DFT results

Q: What does r2SCAN give for AuCuTi (No. 44)?
A: The bulk modulus B0 is 158 GPa.

Q: What does r2SCAN+U give for AgFeOF2 (Ima2)?
A: The formation energy from the elements is -1.73 eV atom⁻¹.

Q: What does r2SCAN give for Ga4IrCoSc (No. 123)?
A: The mean atomic volume is 15.0 A^3/atom.

Q: What does r2SCAN give for WLiNaO4 (No. 24)?
A: The mean atomic volume is 13.1 A^3/atom.

Q: What does r2SCAN give for SnPtF6 (No. 148)?
A: The maximum atomic magnetic moment μ_max is 1.37 μ_B, the magnetization is 0.00 T and the magnetic energy difference ΔE = E_other − EFM (lowest-energy other order) is -8 meV per magnetic atom.

Q: What does HSE06 give for AuK3O (No. 63)?
A: The calculated smallest valence-to-conduction band separation at the same k-point is 1.72 eV.

Q: What does r2SCAN+rVV10 give for TlAu3Rb2As2 (No. 166)?
A: The formation energy from the elements is -0.34 eV atom⁻¹.

Task: estimate the r2SCAN result for Pt2PbO6 (No. 58) (no spin).
Answer: mass per unit volume 10.39 g/cc and cohesive energy 4.15 eV atom⁻¹